According to r2SCAN, ScSbO4 (space group P21/c) has a hole mass (harmonic mean over directions) of 1.833 m_e.

At the LDA level, MgSe2Zn (space group Cmmm, orthorhombic) shows a hole mass (harmonic mean over directions) of 0.627 m_e.

At the PBEsol level, Ba2Zn2PSbO (space group P1) (remark: doubtful: it relaxed to a cell whose proportions differ from the given one's by over 8%) shows a hole mass (harmonic mean over directions) of 0.232 m_e.

At the r2SCAN level, Cd3MgTe6Zn2 (space group Cm, monoclinic) shows a hole mass (harmonic mean over directions) of 0.311 m_e.

According to r2SCAN, LuN3W (space group C2/c, monoclinic) has a hole mass (harmonic mean over directions) of 0.897 m_e.

According to LDA, AgHfS4Sc (space group Imma, orthorhombic) has a hole mass (harmonic mean over directions) of 0.328 m_e.

According to LDA, ZnCd4Se2S3 (space group C2) has a hole mass (harmonic mean over directions) of 0.222 m_e.

According to WC, CdMgS3SeZn2 (space group Pm, monoclinic) (remark: doubtful) has a hole mass (harmonic mean over directions) of 0.628 m_e.

At the r2SCAN level, RbAlSe2 (space group C2/c) shows a hole mass (harmonic mean over directions) of 1.255 m_e and a median energy of the optical transitions of 6.896 eV.

At the r2SCAN level, BiKMg2RbSb (space group Imm2, orthorhombic) (remark: doubtful) shows a hole mass (harmonic mean over directions) of 0.501 m_e.

At the mBEEF level, Mg4ZnSe5 (space group I-4m2) shows a hole mass (harmonic mean over directions) of 0.663 m_e.

At the r2SCAN+rVV10 level, Cr2AlInSe6 (space group Cm) shows a hole mass (harmonic mean over directions) of 0.581 m_e, a largest spin moment on one atom of 3.174 μB and an energy of mixing from CrAlSe3 and CrInSe3 in the Cmc21 structure of 10.12 meV/atom.